- Al3As3InSb (R3m), neutral As_i, supercell of 32 atoms: r2SCAN largest host-atom relaxation distance 1.429 Å
- GeO8Si2Sn (P2/m), neutral V_O (next to 2 Si), supercell of 48 atoms: r2SCAN largest host-atom relaxation distance 0.855 Å
- Al2NP (P-4m2), neutral P_i, supercell of 32 atoms: r2SCAN largest host-atom relaxation distance 0.980 Å
- Ta2O5 (Cmmm), neutral P interstitial, 28-atom cell: r2SCAN largest host-atom relaxation distance 0.889 Å
- In2Ga3Al3Sb8 (P1), neutral O interstitial, 32-atom cell: r2SCAN largest host-atom relaxation distance 0.399 Å
- AlBa2In7 (P-4m2), neutral H_i, supercell of 40 atoms: r2SCAN largest host-atom relaxation distance 0.385 Å
- ClHIK (Pm), neutral O_i, supercell of 32 atoms: HSE06 largest host-atom relaxation distance 1.317 Å
- Cu4MnSn (Cm), neutral O_i, supercell of 36 atoms: PBEsol largest host-atom relaxation distance 0.395 Å
- AlN7Sc4Y2 (R-3m), neutral Li_i, supercell of 42 atoms: r2SCAN largest host-atom relaxation distance 0.227 Å
- AgAsSe4Tl2 (P1), neutral H_i, supercell of 32 atoms: PBEsol largest host-atom relaxation distance 0.357 Å
- CrAs2 (Pnn2), neutral O interstitial, 36-atom cell: PBEsol largest host-atom relaxation distance 0.723 Å
- KIn5S8 (C2/m), neutral In interstitial, 28-atom cell: PBEsol largest host-atom relaxation distance 1.388 Å